| crystal | space group | case | method | remark | isotropic ²⁹Si hyperfine coupling a [MHz] | axial ²⁹Si hyperfine coupling b (A∥ = a + 2b) [MHz] |
|---|---|---|---|---|---|---|
| zinc-blende GeSi | - | Cd_Si, an ordered alloy, charge 0, spin 1, about C3v symmetry, nucleus: Si with 4 Ge at 2.37 to 2.41 Å, 4.79 Å from the atom with the most spin, mean of 3 alike | r2SCAN on HSE06 geometries | the ground state is unsure; probably depends on the cell's size; the isotropic part lacks core polarization | -2.97 | -1.02 |
| α-quartz SiO2 | P3221 | S on O's site next to interstitial O, charge +1, spin 1/2, about C1 symmetry, nucleus: Si with 3 O at 1.57 to 1.59 Å and 1 S at 2.17 Å, 2.17 Å from the atom with the most spin | PBEsol on HSE06 geometries | the isotropic part lacks core polarization | 16.1 | 0.37 |